First-principles data

r2SCAN meta-GGA predicts that Th2HfO6 in #164 has an energy of formation of -3.96 eV/atom.

r2SCAN meta-GGA gives TaVC2 in #123 an energy of formation of -0.58 eV/atom.

r2SCAN meta-GGA predicts that Cs4Sc5S10 in #12 has an energy of formation of -1.93 eV/atom.

r2SCAN+rVV10 gives TlPrHg2Te4 in P3m1 an energy of formation of -0.69 eV/atom.

r2SCAN meta-GGA gives KNiVSe3 in Cmcm an energy of formation of -0.91 eV/atom.

r2SCAN+U predicts that Li2ZnF4 in Cmmm (no spin) has an energy of formation of -2.87 eV/atom.

r2SCAN+rVV10 predicts that BaMgHgAs2 in #119 has an energy of formation of -0.84 eV/atom.

r2SCAN meta-GGA gives Ni6Be3Si2 in R-3m an energy of formation of -0.44 eV/atom.

r2SCAN meta-GGA predicts that Zr2MnSi2 in #127 has an energy of formation of -0.78 eV/atom.

r2SCAN meta-GGA predicts that ZnRhF6 in #148 has an energy of formation of -2.05 eV/atom.

DFT (PBE) gives YbMgAg in #62 an energy of formation of -0.29 eV/atom.

r2SCAN+U gives Mn(AsF6)F2 in C2/m an energy of formation of -2.40 eV/atom.

r2SCAN meta-GGA predicts that GdAu2 in #139 has an energy of formation of -0.85 eV/atom.

DFT (PBE) gives PbI2 (lead iodide) in #189 an energy of formation of -0.53 eV/atom. When PbI2 (trigonal, P-3m1) is measured, the formation enthalpy is -175.5 kJ/mol (298 K).

r2SCAN meta-GGA predicts that KVOF3 in #36 has an energy of formation of -3.06 eV/atom.

r2SCAN+U gives Cs4Mn3V4O15 in #12 an energy of formation of -2.34 eV/atom.

r2SCAN+D4 predicts that (PCl3)(P4O9) in Cm has an energy of formation of -1.74 eV/atom.

r2SCAN+rVV10 predicts that TlInSnS4 in #10 has an energy of formation of -0.63 eV/atom.

r2SCAN meta-GGA predicts that BaFeRhAs2 in I-4m2 has an energy of formation of -0.77 eV/atom.

r2SCAN meta-GGA predicts that LaMnNi4 in Cmmm has an energy of formation of -0.25 eV/atom. Experiment gives LaMnNi4 (P6/mmm) a formation enthalpy of -32 kcal/mol, or -0.231 eV/atom (298 K, aluminum solution calorimetry).

DFT (PBE) gives ZrIrSn in #189 an energy of formation of -0.72 eV/atom.

r2SCAN+D4 predicts that Ga2TiBr6 in #186 has an energy of formation of -0.96 eV/atom.

PBE+D3 predicts that H3IO2 in P1 has an energy of formation of -0.76 eV/atom.

r2SCAN meta-GGA gives La2NiCrO6 in #14 an energy of formation of -2.84 eV/atom.

DFT (PBEsol) gives CaH(BH4) in #12 an energy of formation of -0.41 eV/atom.

r2SCAN+rVV10 predicts that Hf2TeBr6 in #12 (no spin) has an energy of formation of -1.44 eV/atom.

rev-vdW-DF2 predicts that (N4H4)(Cl2)2 in #2 has an energy of formation of -0.05 eV/atom.

r2SCAN+rVV10 gives CoMnMoO6 in #113 an energy of formation of -1.89 eV/atom.

r2SCAN meta-GGA predicts that Rb3Zr2F11 in I4/mmm has an energy of formation of -3.69 eV/atom.

r2SCAN+rVV10 predicts that RbNiBr3 (rubidium nickel tribromide) in #194 has an energy of formation of -1.21 eV/atom.

r2SCAN+U gives Na2NiGaO4 in #2 an energy of formation of -1.74 eV/atom.

DFT (PBE) gives LiScO2 in I41/amd an energy of formation of -2.99 eV/atom.